Simulation summary

| Formula | Symmetry | Method | Remark | Orientationally averaged effective hole mass (harmonic average) [m_e] |
|---|---|---|---|---|
| CF$_2$N$_2$Sr$_2$ | P$\bar{3}$m1 | GAM | doubtful | 6.144 |